First-principles data

GGA-PBEsol run on YAlO3 in R32, -2% uniaxial strain along [0001] (remark: doubtful) finished: directional harmonic mean hole mass ⟨1/m_h*⟩⁻¹ = 1.697 m₀
r²SCAN run on AlN (aluminium nitride), ε_[0001] = -0.8%, uniaxial finished: directional harmonic mean hole mass ⟨1/m_h*⟩⁻¹ = 0.693 m₀, strain energy = 0.771 meV per atom, axial stress under uniaxial loading (tensile positive) = -2.719 GPa
LDA run on β-cristobalite silicon(IV) oxide in Fd-3m, No. 227 (remark: doubtful) finished: directional harmonic mean hole mass ⟨1/m_h*⟩⁻¹ = 1.523 m₀
RPBE run on InP (indium monophosphide), [110] axis strained by +1.5%, remaining dimensions unchanged finished: directional harmonic mean hole mass ⟨1/m_h*⟩⁻¹ = 0.114 m₀; vs experimental value: unstrained InP (sphalerite, F-43m): hole mass 0.4 m_e
GGA-PBEsol run on CsAu (caesium auride) in Pm-3m, No. 221, ε_[111] = -1.5%, uniaxial finished: directional harmonic mean hole mass ⟨1/m_h*⟩⁻¹ = 0.102 m₀
r²SCAN run on NaAuC2N2 in R-3, No. 148, ε_biax = -1% in the (0001) plane (remark: doubtful) finished: directional harmonic mean hole mass ⟨1/m_h*⟩⁻¹ = 0.388 m₀
AM05 run on ordered Hf0.25Zr0.75O2 in P-4m2, No. 115, ε_biax = -1.5% in the (001) plane finished: directional harmonic mean hole mass ⟨1/m_h*⟩⁻¹ = 1.191 m₀
GFN1-xTB (tight binding) run on ordered Sn0.25Si0.75C in Amm2, No. 38, ε_[100] = -1.6%, uniaxial finished: directional harmonic mean hole mass ⟨1/m_h*⟩⁻¹ = 0.895 m₀, strain energy = 3.393 meV per atom, axial stress under uniaxial loading (tensile positive) = -5.830 GPa